{"compound": "aqueous half-reaction [CrCl(H2O)5]²⁺ + e⁻ ⇌ [CrCl(H2O)4]⁺ + H2O", "method": "LC-ωPBE-D3(BJ)/SMD//B3LYP-D4 with no outer waters and a literature proton hydration energy", "remark": "the same calculation in ωB97M-V/SMD missed its lab check; the method's mean absolute error on like measurements is 0.44 V", "standard half-cell reduction potential versus SHE [V]": 0.34}
{"compound": "the aqueous half-reaction [MoCl3(OH)(H2O)2] + e⁻ ⇌ [MoCl3(OH)(H2O)2]⁻", "method": "PBE0-D3(BJ)/SMD//B3LYP-D4 with no outer waters and a literature proton hydration energy", "remark": "the same calculation in ωB97M-V/SMD missed its lab check; the method's mean absolute error on like measurements is 0.38 V", "standard half-cell reduction potential versus SHE [V]": -0.02}
{"compound": "aqueous half-reaction [Cu(C2H7NO)2(H2O)2]²⁺ + e⁻ ⇌ [Cu(C2H7NO)2]⁺ + 2 H2O", "system": "ligand, in any protonation state: ethanolamine", "method": "ωB97M-V/C-PCM//B3LYP-D4 with no outer waters and a literature proton hydration energy", "remark": "the same calculation in ωB97M-V/SMD missed its lab check", "standard half-cell reduction potential versus SHE [V]": 0.57}
{"compound": "aqueous half-reaction [FeCl3(H2O)3] + e⁻ ⇌ [FeCl3(H2O)2]⁻ + H2O", "method": "ωB97M-V/C-PCM//B3LYP-D4 with no outer waters and a literature proton hydration energy", "remark": "the same calculation in ωB97M-V/SMD missed its lab check", "standard half-cell reduction potential versus SHE [V]": 1.20}
{"compound": "aqueous half-reaction [SnF3(OH)(H2O)2] + 2 e⁻ ⇌ [SnF3(OH)]²⁻ + 2 H2O", "method": "PBE0-D3(BJ)/SMD//B3LYP-D4 with no outer waters and a literature proton hydration energy", "remark": "the same calculation in ωB97M-V/SMD missed its lab check; the method's mean absolute error on like measurements is 0.38 V", "standard half-cell reduction potential versus SHE [V]": -0.30}
{"compound": "aqueous half-reaction [Ru(C2H8N2)(H2O)4]³⁺ + e⁻ ⇌ [Ru(C2H8N2)(H2O)4]²⁺", "system": "ligand, in any protonation state: ethylenediamine", "method": "r2SCAN-D4/SMD//B3LYP-D4 with no outer waters and a literature proton hydration energy", "remark": "the same calculation in ωB97M-V/SMD missed its lab check; the method's mean absolute error on like measurements is 0.26 V", "standard half-cell reduction potential versus SHE [V]": 0.18}
{"compound": "cathodic half-reaction converting [VOF2(H2O)3]⁺ to neutral [VOF2(H2O)3] in aqueous media", "method": "r2SCAN-D4/SMD//B3LYP-D4 with no outer waters and a literature proton hydration energy", "remark": "the same calculation in ωB97M-V/SMD missed its lab check; the method's mean absolute error on like measurements is 0.26 V", "standard half-cell reduction potential versus SHE [V]": 1.00}
{"compound": "aqueous half-reaction [Cu(C3H4N2)2(H2O)4]²⁺ + e⁻ ⇌ [Cu(C3H4N2)2]⁺ + 4 H2O", "system": "ligand, in any protonation state: pyrazole", "method": "ωB97M-V/C-PCM//B3LYP-D4 with no outer waters and a literature proton hydration energy", "remark": "the same calculation in ωB97M-V/SMD missed its lab check", "standard half-cell reduction potential versus SHE [V]": 0.90}
{"compound": "the aqueous half-reaction [RuF(OH)(H2O)4]²⁺ + e⁻ ⇌ [RuF(OH)(H2O)4]⁺", "method": "PBE0-D3(BJ)/SMD//B3LYP-D4 with 12 explicit outer waters", "remark": "the method's mean absolute error on like measurements is 0.19 V", "standard half-cell reduction potential versus SHE [V]": 1.00}
{"compound": "the aqueous half-reaction [VO2Cl2(OH)]²⁻ + H⁺ + e⁻ ⇌ [VOCl2(OH)2]²⁻", "method": "r2SCAN-D4/SMD//B3LYP-D4 with 12 explicit outer waters", "remark": "the method's mean absolute error on like measurements is 0.30 V", "standard half-cell reduction potential versus SHE [V]": 0.44}
{"compound": "the aqueous half-reaction [VOCl2(OH)(H2O)2] + H⁺ + e⁻ ⇌ [VOCl2(H2O)3]", "method": "r2SCAN-D4/SMD//B3LYP-D4 with no outer waters", "remark": "the same calculation in ωB97M-V/SMD missed its lab check; the method's mean absolute error on like measurements is 0.26 V", "standard half-cell reduction potential versus SHE [V]": 0.71}
{"compound": "the aqueous half-reaction [MoO3F(OH)(H2O)]²⁻ + H⁺ + e⁻ ⇌ [MoOF(OH)4]²⁻", "method": "PBE0-D3(BJ)/SMD//B3LYP-D4 with 12 explicit outer waters", "remark": "the method's mean absolute error on like measurements is 0.19 V", "standard half-cell reduction potential versus SHE [V]": 0.03}
{"compound": "aqueous half-reaction [Co(C6H5N3)(H2O)5]³⁺ + e⁻ ⇌ [Co(C6H5N3)(H2O)5]²⁺", "system": "ligand, in any protonation state: benzotriazole", "method": "LC-ωPBE-D3(BJ)/SMD//B3LYP-D4 with no outer waters and a literature proton hydration energy", "remark": "the same calculation in ωB97M-V/SMD missed its lab check; the method's mean absolute error on like measurements is 0.44 V", "standard half-cell reduction potential versus SHE [V]": 2.41}
{"compound": "aqueous half-reaction [MoF(OH)3(H2O)2] + e⁻ ⇌ [MoF(OH)3(H2O)2]⁻", "method": "ωB97M-V/C-PCM//B3LYP-D4 with no outer waters and a literature proton hydration energy", "remark": "the same calculation in ωB97M-V/SMD missed its lab check", "standard half-cell reduction potential versus SHE [V]": -1.01}
{"compound": "aqueous half-reaction [Co(C2H3N3)(H2O)5]³⁺ + e⁻ ⇌ [Co(C2H3N3)(H2O)5]²⁺", "system": "ligand, in any protonation state: 1,2,4-triazole", "method": "r2SCAN-D4/SMD//B3LYP-D4 with no outer waters and a literature proton hydration energy", "remark": "the same calculation in ωB97M-V/SMD missed its lab check; the method's mean absolute error on like measurements is 0.26 V", "standard half-cell reduction potential versus SHE [V]": 1.72}
{"compound": "aqueous half-reaction [MoOF4(H2O)] + e⁻ ⇌ [MoOF4(H2O)]⁻", "method": "ωB97M-V/C-PCM//B3LYP-D4 with no outer waters and a literature proton hydration energy", "remark": "the same calculation in ωB97M-V/SMD missed its lab check", "standard half-cell reduction potential versus SHE [V]": 1.29}